First-principles data

Calculations on m-zirconia (-2% equibiaxial strain in (001)) with rigid-ion Morse (force field) yield a strain energy per atom of 15.49 meV/atom and a mean in-plane stress (negative in compression) of -9.552 GPa.
With PET-OMAD-S (machine-learned potential), we obtain for MgCdF4 in Cmmm (-3% equibiaxial strain in (010)) a strain energy per atom of 19.82 meV/atom and a mean in-plane stress (negative in compression) of -8.630 GPa.